DFT results

| formula | symmetry | case | functional | remark | result |
|---|---|---|---|---|---|
| α-Al₂O₃(0001) (hydroxylated, bridging OH: 15.3 nm⁻²) | - | band of the torsion of OH bonded to Mo (mixed with the bend of OH bonded to two Al; antisymmetric Al-O stretch of OH bonded to two Al; one mode per cell) at the reacting site after the step O-MoF5* + H2O → O-MoF4(OH)* + HF (earlier: MoF6 binds at O-H and loses F as HF), computational cell 1.4 nm² in area | rev-vdW-DF2 | such values missed their lab check in r2SCAN+rVV10; the product may have lower forms; less sure, as it couples to atoms that were held | ω_harm 534 cm^-1 |
| ordered In₀.₇₅Al₀.₂₅As | P4̄3m, #215 | iridium dopant on an indium site (IrIn), chemically ordered alloy | r²SCAN+rVV10 | this charge state isn't settled | nearest-neighbour Ir–As distance, charge state 0 2.42 angstrom; displacement of Ir from the lattice site in charge state 0 0.01 angstrom; nearest-neighbour Ir–As distance, charge state -1 2.41 angstrom; displacement of Ir from the lattice site in charge state -1 0.22 angstrom |
| amorphous Ga-Zn-O with Ga:Zn = 1:2 | - | O atom (bonded to 2 Ga and 2 Zn; to 1 Ga and 3 Zn without the defect; 3.55 Å from the defect) at an O vacancy (charge 0; the missing O was bonded to 2 Ga and 1 Zn; nearest metals Zn at 1.5 Å, Ga at 1.9 Å, Ga at 2.4 Å, Ga at 2.9 Å and Zn at 3.2 Å) | DFT-r2SCAN | such values missed their lab check; a learned potential made the glass; includes a lasting rearrangement of the glass | ¹⁷O C_Q 2.70 MHz; ηQ 0.24 |
| amorphous phase of In-Ga-Zn-O with 1:4:1 cation stoichiometry | - | In atom (neighbours O at 2.09, 2.15, 2.19, 2.19 and 2.30 Å; H at 1.83 Å; nearest metal Ga at 3.00 Å; 1.83 Å from the defect) at an O vacancy holding two H (charge 0; as two H on metals; the missing O was bonded to 1 In, 1 Ga and 2 Zn; nearest metals Zn at 1.9 Å, Zn at 2.0 Å, In at 2.2 Å, Ga at 2.3 Å and Ga at 3.6 Å) | DFT-r2SCAN | such values missed their lab check, which had only other elements; a learned potential made the glass; includes a lasting rearrangement of the glass | nuclear quadrupole interaction constant C_Q(¹¹⁵In) -131 MHz; ηQ 0.53 |
| a regular Si-Si bond with added S near the interface of SiO2 on Si0.75Ge0.25(001) strained to Si | - | 1.6 Å into the Si0.75Ge0.25 from interface 1 | DFT-r2SCAN | one site in one model; not checked against measurements | dissociation energy for release of a free S atom, defect charge q = 0 in both initial and final states 3.64 eV; energy cost of removing the bound S as a free atom with the Fermi energy at the valence band edge Ev of Si₀.₇₅Ge₀.₂₅ 3.64 eV; sulfur binding energy referenced to the isolated atom (Fermi energy at the center of the Si₀.₇₅Ge₀.₂₅ bandgap, positive if favorable) 3.64 eV; S binding energy relative to the gas-phase atom (positive when bound, electron chemical potential at the Si₀.₇₅Ge₀.₂₅ CBM) 3.64 eV |
| α-GaN | - | cadmium–iron defect pair (CdGa–FeGa), charge -1, spin 5/2, about Cs symmetry, nucleus: Ga with 4 N at 1.94 to 1.95 Å, 3.19 Å from the atom with the most spin, mean of 2 alike | DFT-HSE06 | the isotropic part lacks core polarization | A_iso(⁶⁹Ga) 5.69 MHz; ⁶⁹Ga anisotropic hyperfine parameter b (A∥ = a + 2b) 0.89 MHz |
| Si-Si bond of SiF-Si at a corner of an H-terminated ten-atom silicon cluster (a (111) surface model), oxidized by the HO₂⁻ anion in water | - | microsolvated by 3 additional H2O, c(etchant) = 1 mol/L, oxidation in multiple steps | ωB97M-V/SMD//B3LYP-D4 | this method missed its lab check; the change with temperature is unreliable | Gibbs energy of activation at 80 °C taken as the largest increase from the reactants or any preceding minimum on or off the reaction path 52.0 kJ mol⁻¹; log10 of the Eyring rate constant per bond (s⁻¹) at 80 °C and 1 M etchant 5.2 |
| a-SiO₂ at a surface coverage of 4.1 OH/nm² | - | reaction O-H* + O-SiHMe(OEt)* → (O)2SiHMe* + EtOH (later ligand exchange; following O-H* + SiHMe(OEt)2 → O-SiHMe(OEt)* + EtOH; the grafted Si is bonded to one O of the surface), simulation box cross-sectional area: 1.45 nm2 | r²SCAN+rVV10 | one patch of a glass that a learned potential made; the reference surface relaxed to a lower form | H-O distance at the transition state (a bond that the reaction forms, shorter of two) 1.36 Å; H-O distance at the transition state (a bond that the reaction forms, longer of two) 1.48 Å; saddle-point distance R(Si···O) of the bond formed in the reaction 1.91 angstrom; transition-state O-H bond length, shorter of the two bonds broken 1.04 angstrom; transition-state O-H bond length, longer of the two bonds broken 1.09 angstrom; saddle-point distance R(Si···O) of the bond broken in the reaction 1.81 angstrom |
| Si-O bond breaking by H₃PO₄(aq) in SiO₂ modeled as a Si(OH)₂F-OSiH₃ cluster | - | 1 extra explicit H2O, etchant concentration 1 mol/L, stepwise via adduct | ωB97M-V/C-PCM//B3LYP-D4 | this method missed its lab check; the change with temperature is unreliable | log10 of the Eyring rate constant per bond (s⁻¹) at 80 °C and 1 M etchant 2.2; log10 of the Eyring rate constant per bond (s⁻¹) at 160 °C and 1 M etchant 2.2 |
| SiC | P63mc | N on Si's site at the C core of the Frank partial of vacancy type, 4H polytype, Burgers vector 1/4[0001], line along ⟨11-20⟩, fault plane (0001), lowest core structure found, one defect per 12.3 Å of line | DFT-r2SCAN | not checked against measurements | (+1/0) transition level above the bulk valence band maximum for the defect at the dislocation core 1.27 eV; (0/-1) transition level above the bulk valence band maximum for the defect at the dislocation core 1.67 eV; +1/0 charge-state transition energy in the bulk crystal, away from the dislocation, referenced to the bulk valence band edge 1.33 eV; 0/-1 charge-state transition energy in the bulk crystal, away from the dislocation, referenced to the bulk valence band edge 1.83 eV |
| the reaction CH3CH2I* → CH3CHI* + H* on Ir(111) precovered with 3.1 acac per nm² | - | 1.61 nm² cell, acac: acetylacetonate | RPBE//rev-vdW-DF2 | not checked against measurements; the layer rearranges into a higher form than its reference, and a lower one may exist; the layer rearranges into a lower form than its reference; the layer has a lower arrangement that the search missed; the search may have missed a lower arrangement of the layer | surface reaction energy ΔE, each adsorbate in its own cell 2.80 eV |
| Cu2O | Pn-3m | N on O's site next to a vacancy of O, charge -1, Cs but nearly C3v symmetry, local vibrational mode: the 2nd highest of 3 | DFT-r2SCAN | the structure may be metastable in r2SCAN | KE(defect N)/KE(mode) 0.79; greater of the fractional contributions to the mode kinetic energy from the 2 Cu neighbours 1.80 Å away from the N of the defect 0.10; lesser of the fractional contributions to the mode kinetic energy from the 2 Cu neighbours 1.80 Å away from the N of the defect 0.04; kinetic energy fraction of the mode localized on a Cu neighbor at 1.81 Å from the defect N 0.03; tilt of the defect N atom's oscillation direction away from ⟨100⟩ 24 ° |
| transition state of the gas-phase ligand exchange PtH2(CH3)Cp + BH3 → PtH3Cp + BH2CH3 | - | singlet pathway | ωB97X-D3(BJ) | - | incipient B–C bond distance 2.41 angstrom; B–C Mayer bond order (forming bond) 0.21 |
| baddeleyite-type HfO₂ | - | lutetium–vacancy defect pair (LuHf–VO), most stable geometry for each charge state | DFT-HSE06 | not checked against measurements | P_min (q = -1, EF at VBM), lowest principal value of the elastic dipole tensor Pij (P > 0 for expansion) 2.1 eV; second-largest principal value of the elastic dipole tensor Pij at q = -1 with the Fermi level at the valence band edge (positive sign for expansion) 4.5 eV; maximum eigenvalue of the elastic dipole tensor Pij for q = -1 and EF = E_VBM (positive = expansive) 9.0 eV |
| monoclinic ZrO₂ | P2₁/c, #14 | arsenic dopant on an oxygen site (AsO), O sublattice position coordinated by 3 Zr atoms, mean separation 2.09 Å, total spin magnetization 0 μB (charge state +5), 1 μB (charge state +4), metastable state of the +4 defect | DFT-HSE06 | it has rearranged away from the named sites; one charge is never the lowest (negative U); the host also self-traps holes; such energies were too low in their lab check | classical (Franck-Condon) emission energy for radiative hole capture at charge +4 1.97 eV; vertical absorption energy for exciting a valence band electron to the defect at charge +5 3.99 eV |
| amorphous La2Si2O7 | - | reaction La-O + CH3OH → La-OCH3 + H-O of one molecule with one La-O bond, at one 2.16 Å bond picked for a low transition state and for a low product, with the attacked La bonded to 6 O, and the leaving O to 3 La at angles of 127° and 138° to the bond | transition-state theory on r²SCAN+rVV10 | not checked against measurements; a learned potential made the glass; other bonds change too; may be several orders of magnitude too high; the search is unsure in glasses with a metal; the attacked bond doesn't fully break; the starting state may be no true minimum; no tunnelling or back reaction | log10 of the first-order rate constant in s⁻¹ at 25 °C for a molecule adjacent to the bond 0.9 |